DFT results

- polar orthorhombic HfO2 (space group 29) with cation-site Yb at 6.25% and compensating O vacancies on 1.56% of the O sublattice, stress-free, one quasi-random Hf30Yb2O63 cell, uniform polarization reversal with the polar and spacer layers swapping roles: r²SCAN+rVV10 mean anion travel with respect to the cation sublattice 0.544 angstrom, effective anion charge averaged over the switching path -1.94 e
- a shorted capacitor of polar (Pca21) Hf0.5Zr0.5O2 (111) between Ru(0001) electrodes, 6 cation planes thick, ordered alloy, hcp Ru strained to fit the film, abrupt single-domain model, polarization counted from cubic fluorite, with 1/2 N added for each outermost cation at its top interface, at the top electrode: PBEsol on r²SCAN+rVV10 geometries (remark: the same calculation in r2SCAN+rVV10 missed its lab check; includes any change in the interface's bonding) electron barrier change ΔΦn upon polarization switching (away from the electrode minus toward it) -0.06 eV
- gaseous SiCl3(dmp)⁺, doublet, cation of: trichloro(3-dimethylaminopropyl)silane: ωB97X-D3(BJ) angle subtended at Si by C and N 64 °, narrowest Cl–Si–Cl angle 107 °, largest chlorine–silicon–chlorine bond angle 111 °, Cl-Si-N bond angle (min.) 61 °, θ_max(Cl–Si–N) 162 °
- perovskite SrTiO3 with 1 Ti replaced by Sn in a supercell of 8 formula units, stress-free, space group R3: r²SCAN+rVV10 (remark: not checked against measurements) effective coordination number (ECoN) of Ti 5.8, greatest distance of any Ti atom from its ideal site 0.09 angstrom, average Sn bond length 2.028 angstrom, minimum bond length around Sn 2.023 angstrom, effective coordination number (ECoN) of Sn 6, greatest distance of any Sn atom from its ideal site 0.02 angstrom
- a free-standing (11-20) film of 5 cation layers cut from wurtzite (P63mc) ZnO, bare: one-shot HSE06 on r²SCAN+rVV10 orbitals and geometries (remark: this method missed its lab check; the k-mesh can miss a band edge) ionisation potential from the bulk valence band maximum averaged over the two faces 7.37 eV
- an isolated pair of neutral H and Mn atoms, lowest electronic state found, relative to the separate atoms: scalar-relativistic ωB97M-V (remark: not checked against measurements) interaction energy ΔE_int at 1.2 Å -0.023 eV, interaction energy ΔE_int at 1.3 Å -0.839 eV
- yttrium–osmium neutral-atom pair in isolation, lowest electronic state found, relative to the separate atoms: scalar-relativistic ωB97M-V (remark: not checked against measurements) interaction energy ΔE_int at 0.35 Å 10002.0 eV, interaction energy ΔE_int at 0.4 Å 6876.6 eV, interaction energy ΔE_int at 0.45 Å 4831.2 eV, interaction energy ΔE_int at 0.5 Å 3415.4 eV, interaction energy ΔE_int at 0.6 Å 1808.1 eV, interaction energy ΔE_int at 0.7 Å 1036.6 eV
- amorphous In-Ga-O with In:Ga = 3:1, In atom (neighbours O at 2.15, 2.16, 2.18, 2.22, 2.22 and 2.27 Å; nearest metal In at 3.25 Å; 2.56 Å from the defect) at interstitial H (charge +1; as a hydroxyl; nearest metals In at 2.5 Å, In at 2.6 Å, In at 2.8 Å, In at 2.9 Å and In at 2.9 Å): LAK ΔSCF on r²SCAN geometries (remark: not checked against measurements; a learned potential made the glass; without the cell's charged background, about 0.2 eV higher per unit of positive charge) In 3d binding energy relative to the average for indium in the defect-free film 0.28 eV